First-principles data

[optB88-vdW] KAuSe (Cmcm), zinc at the gold position, 1 of 8 replaced (remark: doubtful: it includes the strain energy of another functional's geometry): substitution energy = 1.1 eV
[PET-OMat-S+D3(BJ) (machine-learned potential)] La₂SnI₂ (R3̄m), yttrium at the lanthanum position, 1 of 14 replaced: substitution energy = 0.2 eV
[rVV10] NbW3Se6Te2 (Pm), Ta substituting for W (site 1 of 3), 1 in 6: substitution energy = -0.8 eV
[PBEsol] GaAlP₂ (C2), lead at the aluminum position (site 2 of 3), 1 of 9 replaced: substitution energy = 2.5 eV
[rVV10] 6R-TaS₂, bismuth at the sulfur position (site 4 of 4), 1 of 16 replaced: substitution energy = 2.3 eV
[PBEsol] CuRhSiS₄ (Imma), platinum at the rhodium position, 1 of 4 replaced: substitution energy = 1.2 eV
[MACE-MPA-0 (machine-learned potential)] La₅Zn₂Sn (I4/mcm), indium at the zinc position, 1 of 8 replaced: substitution energy = -0.4 eV
[PBEsol] cinnabar-phase CdTe, aluminum at the cadmium position, 1 of 12 replaced (remark: doubtful): substitution energy = 0.7 eV
[LDA] Al5P4Sb (Cm), Ga substituting for Al (site 5 of 5), 1 in 25 (remark: doubtful: it includes the strain energy of another functional's geometry): substitution energy = 0.2 eV
[PET-OMat-S (machine-learned potential)] GaAl3Sb4 (Cc), Mg substituting for Al (site 1 of 3), 1 in 12: substitution energy = 0.1 eV
[rVV10] PbSnS₂ (R3̄m), aluminum at the tin position, 1 of 7 replaced (remark: doubtful: it includes the strain energy of another functional's geometry): substitution energy = 0.2 eV
[BEEF-vdW] TaCoGe (F-43m), Ni substituting for Co, 1 in 8: substitution energy = 0.8 eV
[r2SCAN+rVV10] Sr2CoTeO6 (P21/c), Cr substituting for Co, 1 in 4: substitution energy = -1.4 eV
[PBEsol] In₂GaAlSb₄ (P4̄m2), thallium at the indium position (site 2 of 3), 1 of 8 replaced: substitution energy = 0.5 eV
[PBEsol] Nb3V8Mo (P3m1), Zr substituting for Nb (next to 4 Nb and 12 V), 1 in 9: substitution energy = 0.3 eV
[LDA] Ga4P3Sb (P1), Sn substituting for Sb, 1 in 4 (remark: doubtful: it includes the strain energy of another functional's geometry): substitution energy = 0.7 eV
[BLYP] Ti₃In (Pm3̄m), gold at the indium position, 1 of 8 replaced: substitution energy = -0.8 eV
[LDA] TiPo (P63/mmc), Zr substituting for Ti, 1 in 18 (remark: doubtful: it includes the strain energy of another functional's geometry): substitution energy = -0.4 eV
[HSE06] TiSn₃S₇Se (R3m), bismuth at the tin position, 1 of 6 replaced (remark: doubtful: it includes the strain energy of another functional's geometry): substitution energy = 1.2 eV
[MS-PBEl] In₇As₄Sb₃ (R3), silicon at the arsenic position (site 2 of 2), 1 of 8 replaced (remark: doubtful: it includes the strain energy of another functional's geometry): substitution energy = 1.6 eV
[r2SCAN] RbNa₂TaSe₄ (I4̄2m), bromine at the selenium position, 1 of 16 replaced (remark: doubtful: it includes the strain energy of another functional's geometry): substitution energy = 0.5 eV
[PET-OMat-S (machine-learned potential)] W₂MoAl (Ama2), iron at the molybdenum position, 1 of 8 replaced: substitution energy = 0.7 eV
[PBEsol] Ag₂CdSiS₄ (Pmn2₁), antimony at the silicon position, 1 of 4 replaced: substitution energy = 2.5 eV
[r2SCAN] In₂SnBi₂ (C2/m), magnesium at the indium position (2-fold site), 1 of 12 replaced: substitution energy = -0.2 eV